When NaMgYI6 (P312) is calculated with DFT (PBEsol) (remark: without LO-TO splitting), the highest phonon wavenumber at q = 0 (without LO–TO splitting) is 217 cm⁻¹.
We ran PET-OMat-S (machine-learned potential) on Pd7Ge (Fm-3m) (remark: without LO-TO splitting) and found that its highest phonon wavenumber at q = 0 (without LO–TO splitting) is 227 cm⁻¹.
We ran MACE-MPA-0 (machine-learned potential) on Nb2TiTa5 (Imm2) (remark: without LO-TO splitting) and found that its highest phonon wavenumber at q = 0 (without LO–TO splitting) is 195 cm⁻¹.
When CaMg6Lu (P-6m2) is calculated with PBEsol+U (remark: without LO-TO splitting), the highest phonon wavenumber at q = 0 (without LO–TO splitting) is 244 cm⁻¹.
We ran MACE-MPA-0 (machine-learned potential) on Ni4CuIn (F-43m) (remark: without LO-TO splitting) and found that its highest phonon wavenumber at q = 0 (without LO–TO splitting) is 346 cm⁻¹.
When Pb3SeOI2 (Cm) is calculated with SevenNet-0 (machine-learned potential) (remark: without LO-TO splitting), the highest phonon wavenumber at q = 0 (without LO–TO splitting) is 347 cm⁻¹.
When InGa4PSb4 (I-4) is calculated with DFT (PBEsol) (remark: without LO-TO splitting), the highest phonon wavenumber at q = 0 (without LO–TO splitting) is 328 cm⁻¹.
When rock-salt SnAs is calculated with HSE06 hybrid DFT (remark: without LO-TO splitting), the highest phonon wavenumber at q = 0 (without LO–TO splitting) is 80 cm⁻¹.
We ran DFT-LDA on SrRu2Pb2 (I4/mmm) (remark: without LO-TO splitting) and found that its highest phonon wavenumber at q = 0 (without LO–TO splitting) is 207 cm⁻¹.
We ran DFT (PBEsol) on Cs2PoI6 (Fm-3m) (remark: without LO-TO splitting) and found that its highest phonon wavenumber at q = 0 (without LO–TO splitting) is 141 cm⁻¹.
We ran MACE-MPA-0 (machine-learned potential) on SnGeBi4Se8 (R3m) (remark: without LO-TO splitting) and found that its highest phonon wavenumber at q = 0 (without LO–TO splitting) is 157 cm⁻¹.
We ran PET-OMat-S+D3(BJ) (machine-learned potential) on CdZnSe2 (P3m1) (-1.2% biaxial strain in the (0001) plane) (remark: without LO-TO splitting) and found that its highest phonon wavenumber at q = 0 (without LO–TO splitting) is 216 cm⁻¹.
We ran PET-OMat-S (machine-learned potential) on Fe3Co (P2/m) (remark: without LO-TO splitting) and found that its highest phonon wavenumber at q = 0 (without LO–TO splitting) is 301 cm⁻¹.
We ran PET-OMat-S (machine-learned potential) on TiMo2SiN2 (P4mm) (remark: without LO-TO splitting) and found that its highest phonon wavenumber at q = 0 (without LO–TO splitting) is 575 cm⁻¹.
We ran PET-OMat-S (machine-learned potential) on CdCo3V4O12 (Im-3) (remark: without LO-TO splitting) and found that its highest phonon wavenumber at q = 0 (without LO–TO splitting) is 711 cm⁻¹.
We ran MACE-MPA-0 (machine-learned potential) on TiCo4Ga3 (Pmmm) (remark: without LO-TO splitting) and found that its highest phonon wavenumber at q = 0 (without LO–TO splitting) is 271 cm⁻¹.